- tetragonal erbium pyrogermanate, N replacing O (N$_\text{O}$), at (0.06, 0.66, 0.18) on the 8b Wyckoff position: r2SCAN with HSE06 band edges number of unpaired electrons in the +3 charge state 0.00, number of unpaired electrons in the +2 charge state 1, number of unpaired electrons in the +1 charge state 0.00, number of unpaired electrons in the 0 charge state 1, number of unpaired electrons in the -1 charge state 0.00